PBEsol gives Ga₆AsP₅ (R3, #146) a formation energy of -0.38 eV per atom.